Calculated properties

formula  symmetry  case  theory  result  experiment
Ti6Ru5OsP6  Amm2  (101) surface  r²SCAN+rVV10  surface energy 2.05 J/m²  -
Mo2ZnGa7  R-3m  -  r2SCAN  bulk modulus 92 GPa  -
Ga2Ru4NbTi (112) surface  P4/mmm, #123  -  PBEsol  work function 4.58 eV  -
In3Hg2  R-3m, #166  -  r2SCAN  width of the hyperbolic range of photon energy 0.00 eV; chroma C* 4; lightness L* 89; redness a* 1; yellowness b* -4; least plasma energy over polarisations 8.81 eV  -
GaN  P4_2/mnm, #136  -  HSE06  lattice thermal conductivity along a at 300 K by the Boltzmann equation in HSE06 141.99 W/(m K); lattice thermal conductivity along b at 300 K by the Boltzmann equation in HSE06 141.99 W/(m K); lattice thermal conductivity along c at 300 K by the Boltzmann equation in HSE06 202.07 W/(m K); free path beyond which half of the heat is carried at 300 K by the Boltzmann equation in HSE06 780.7 nm; mean lattice thermal conductivity with one isotope of each element at 300 K by the Boltzmann equation in HSE06 174.44 W/(m K); share of the heat-carrying phonons' scattering that is by four-phonon collisions at 300 K by the Boltzmann equation in HSE06 4.5 %  GaN (P63mc): thermal conductivity 2 W/(cm K), or 200 W/(m K) (single crystal, 1e+18 carriers per cm³, in the basal plane, 298 K, n-type, laser flash), thermal conductivity 200 W/(m K) (single crystal, 1e+18 carriers per cm³, along c, 298 K, n-type, laser flash)
Sn2SbTe2  R3m  temperature: 300, bands: hse06, carriers: electrons, doping: 19  strained cells' stresses (r²SCAN)  longitudinal modulus, as AMSET was given it 56 GPa  -
InZn2LiTe4  I-42m, #121  -  HSE06  formation energy -0.69 eV per atom  -
chalcopyrite AlGaAs2  I-42d, #122  -  HSE06  calculated band gap 2.07 eV  -
Ni6Fe3S8  R-3m  -  r2SCAN  formation energy -0.48 eV per atom  -
Sc7Ni2MgON7H2  Pmmm, #47  -  r2SCAN  net magnetic moment 0.00 μB per atom  -
In2Ni2Ti  P-3m1, #164  -  r2SCAN  net magnetic moment 0.00 μB per atom  -
Bi2O3  P-421c  -  r²SCANh  net magnetic moment 0.00 μB per atom  -
SnCuAgTe3  P2_1/m, #11  -  r²SCAN+rVV10  volume 26.0 Å³ per atom  -
Be4AsTe3  I-42m, #121  spin-orbit: if heavy  the bands' velocities (r²SCAN, with PBEsol's spin-orbit correction)  plasma energy in r2SCAN 3.35 eV  -
Be2Si5H10  P-1  -  r²SCAN with independent particles and HSE06's gap, at 589 nm  birefringence at 589 nm, if that lies below the direct gap 0.485; refractive index at 589 nm, if that lies below the direct gap 2.00  -
BiAg2Li4Sb  P-4m2, #115  -  r²SCAN+rVV10  bulk modulus 50 GPa  -